First-principles data

Task: estimate the rigid-ion Morse (force field) result for Sr3ZrTi2O9 in P4/mmm, #123 (biaxial ε∥ = +2%, (110) plane).
Answer: mean atomic volume 13 A^3/atom